Calculated properties

Crystal & Space group & Case & Functional & Result \\
\hline
MgLaAu2Zn2 & P-3m1 & (10-10) surface, 3.9 Å film & AM05 & electronic DOS in a window of about ±0.2 eV centered on the Fermi energy 0.506 states/eV per atom \\
Pt2B & P63/mmc & - & optPBE-vdW & electronic DOS in a window of about ±0.2 eV centered on the Fermi energy 0.571 states/eV per atom \\
Ba3Sr3Ca & P63/m & (0001) surface, 13.7 Å film & r2SCAN & electronic DOS in a window of about ±0.2 eV centered on the Fermi energy 1.552 states/eV per atom \\
intermetallic RuIr$_{2}$Co$_{2}$ & - & (0001) slab, around 10 Å in thickness, indices relative to the ordered structure's axes, outermost Ir exchanged for Ag & optB86b-vdW & electronic DOS in a window of about ±0.2 eV centered on the Fermi energy 1.023 states/eV per atom; spin polarisation in the vicinity of the Fermi level -32.05 %; maximum site-projected spin moment 1.141 μB \\